First-principles data

anticotunnite Mg2Si | r2SCAN meta-GGA | bulk resistivity at room temperature: 59.0 μΩ-cm